removal of one hydrogen atom from an isolated AlHCl₂ molecule to leave AlCl₂
functional: r²SCAN-D4//ωB97X-D3(BJ)
remark: not checked against measurements
BDE at 0 K: 3.38 eV

gas-phase dissociation Co(acac)3 → Co(acac)2 + acac, acac: acetylacetonato
functional: r²SCAN-D4//ωB97X-D3(BJ)
remark: not checked against measurements
BDE at 0 K: 2.58 eV

bond scission in a free PH₂(CF₃) molecule to form PH₂ and CF₃
functional: r²SCAN-D4//ωB97X-D3(BJ)
remark: not checked against measurements
BDE at 0 K: 2.81 eV

removal of one fluorine atom from an isolated FeF(CO)₃ molecule to leave Fe(CO)₃
functional: ωB97M-V//ωB97X-D3(BJ)
remark: not checked against measurements; far from the other functionals; a ground state's spin is unsure
BDE at 0 K: 4.68 eV

gas-phase dissociation MgCl(NHtBu) → Mg(NHtBu) + Cl
functional: ωB97M-V//ωB97X-D3(BJ)
remark: not checked against measurements
BDE at 0 K: 4.98 eV

gas-phase dissociation Ru(EtCp) → Ru + EtCp
functional: CCSD(T)//ωB97X-D3(BJ)
remark: not checked against measurements; some of this molecule's thresholds have a large triples correction; an atom's spin-orbit lowering may be too small
BDE at 0 K: 3.43 eV

the gas-phase dissociation TiCl3(OMe) → TiCl2(OMe) + Cl
functional: r²SCAN-D4//ωB97X-D3(BJ)
remark: not checked against measurements
BDE at 0 K: 4.29 eV

bond scission in a free WF₃(OH) molecule to form WF₃ and OH
functional: PBE0-D3(BJ)//ωB97X-D3(BJ)
remark: not checked against measurements; a ground state's spin is unsure
BDE at 0 K: 4.36 eV

gas-phase dissociation AsH2(OMe) → AsH2 + OCH3
functional: PBE0-D3(BJ)//ωB97X-D3(BJ)
remark: not checked against measurements
BDE at 0 K: 2.66 eV

the gas-phase dissociation Co(CO)(NO)(OH2) → Co(CO)(OH2) + NO
functional: CCSD(T)//ωB97X-D3(BJ)
remark: not checked against measurements; some of this molecule's thresholds have a large triples correction; spin-contaminated
BDE at 0 K: 1.69 eV

removal of one chlorine atom from an isolated IrFCl₂ molecule to leave IrFCl
functional: CCSD(T)//ωB97X-D3(BJ)
remark: not checked against measurements
BDE at 0 K: 2.43 eV

gas-phase dissociation HfF(NMe2) → Hf(NMe2) + F
functional: B2GP-PLYP-D3(BJ)//ωB97X-D3(BJ)
remark: not checked against measurements
BDE at 0 K: 6.86 eV

gas-phase dissociation MeOH → CH3 + OH, parent molecule: methanol
functional: r²SCAN-D4//ωB97X-D3(BJ)
remark: not checked against measurements
BDE at 0 K: 3.61 eV

gas-phase dissociation W(CO)4(SMe2) → W(CO)4 + Me2S
functional: B2GP-PLYP-D3(BJ)//ωB97X-D3(BJ)
remark: not checked against measurements
BDE at 0 K: 1.92 eV

bond scission in a free Si(SH)₃ molecule to form Si(SH)₂ and SH
functional: r²SCAN-D4//ωB97X-D3(BJ)
remark: not checked against measurements
BDE at 0 K: 2.13 eV

the gas-phase dissociation Zn(Me-amd)2 → Zn(Me-amd) + Me-amd, Me-amd: N,N'-dimethylacetamidinato
functional: r²SCAN-D4//ωB97X-D3(BJ)
remark: not checked against measurements
BDE at 0 K: 3.49 eV

gas-phase dissociation Si(O)MeCl → SiMeCl + O
functional: ωB97M-V//ωB97X-D3(BJ)
remark: not checked against measurements
BDE at 0 K: 6.05 eV

gas-phase dissociation Me2C=CH2 → CH3C(CH)CH3 + H, parent molecule: isobutene
functional: B2GP-PLYP-D3(BJ)//ωB97X-D3(BJ)
remark: not checked against measurements
BDE at 0 K: 4.72 eV

removal of one bromine atom from an isolated MoBr₄ molecule to leave MoBr₃
functional: B2GP-PLYP-D3(BJ)//ωB97X-D3(BJ)
remark: not checked against measurements
BDE at 0 K: 3.06 eV

the gas-phase dissociation ZrF4(OMe2) → ZrF4 + Me2O
functional: r²SCAN-D4//ωB97X-D3(BJ)
remark: not checked against measurements
BDE at 0 K: 0.84 eV

gas-phase dissociation HfCpBr → HfCp + Br
functional: CCSD(T)//ωB97X-D3(BJ)
remark: not checked against measurements; a ground state's spin is unsure; spin-contaminated
BDE at 0 K: 4.65 eV

gas-phase dissociation TiMeF3 → TiF3 + CH3
functional: r²SCAN-D4//ωB97X-D3(BJ)
remark: not checked against measurements
BDE at 0 K: 2.53 eV

the gas-phase dissociation Ru(dmbd) → Ru + dmbd, dmbd: 2,3-dimethylbutadiene
functional: PBE0-D3(BJ)//ωB97X-D3(BJ)
remark: not checked against measurements; an atom's spin-orbit lowering may be too small
BDE at 0 K: 2.35 eV

gas-phase dissociation n-C4H10 → C2H5 + C2H5, parent molecule: butane
functional: B2GP-PLYP-D3(BJ)//ωB97X-D3(BJ)
remark: not checked against measurements
BDE at 0 K: 3.58 eV